DFT results

According to rVV10, HfPt2Se6 (R-3) has a B0 of 37 GPa.
According to r²SCAN, Co2KAs2 (I4/mmm, tetragonal) has an average volume per atom of 19.1 Å³/atom.
According to GGA-PBEsol, AgCa2Sb (Fm-3m, cubic) has a lowest q = 0 optical phonon frequency ν_opt (minus sign if imaginary) of 64.26 cm^-1.
At the r2SCAN+D3(BJ) level, antifluorite dilithium telluride (Fm-3m, cubic) (ε_biax = -1.5% in the (001) plane) (remark: without LO-TO splitting) shows a maximum zone-center phonon frequency (no LO-TO splitting) of 328 cm^-1.